DFT results

formula	case	theory	remark	result
wurtzite GaN co-doped with Ca (33.3% of cation sites) and Ta (16.7% of cation sites)	no applied stress, one SQS realization with cell contents Ga24Ca16Ta8N48, uniformly poled (one domain)	HSE06	the same calculation in r2SCAN+rVV10 missed its lab check; uncertain, as one strain is very soft; functionals disagree widely	piezoelectric coefficient d33 1.8 pm/V
wurtzite-structure AlN with 33.3% of its cation sites occupied by Ga	no applied stress, one SQS realization with cell contents Al32Ga16N48, uniformly poled (one domain)	PBEsol	the same calculation in r2SCAN+rVV10 missed its lab check	piezoelectric coefficient d33 4.4 pm/V; piezoelectric coefficient d31 -2.0 pm/V; piezoelectric coefficient d15 -3.4 pm/V; effective d33,f of a film clamped by its substrate, along c 3.30 pm/V
K-substituted polar orthorhombic ZrO2 with K on 6.25% of cation sites and 4.69% of the O sites vacant to compensate it	unstressed, one Zr30K2O61 special quasi-random structure, single-domain, long axis labelled 1, positive 3 along the polarization relative to the fluorite parent phase	PBEsol	not checked against measurements; a more distorted form of the stress-free polar phase is lower	piezoelectric coefficient d33 -1.9 pm/V; piezoelectric coefficient d31 -1.2 pm/V; piezoelectric coefficient d32 -4.8 pm/V; piezoelectric coefficient d15 -2.8 pm/V; piezoelectric coefficient d24 7.3 pm/V; effective d33,f of a film clamped by its substrate, along c -3.98 pm/V
wurtzite AlN with Y on 16.7% of the cation sites	stress-free, one quasi-random Al40Y8N48 cell, single domain	r2SCAN	the same calculation in r2SCAN+rVV10 missed its lab check	piezoelectric coefficient d33 9.1 pm/V; piezoelectric coefficient d31 -3.9 pm/V; piezoelectric coefficient d15 -3.9 pm/V; effective d33,f of a film clamped by its substrate, along c 5.98 pm/V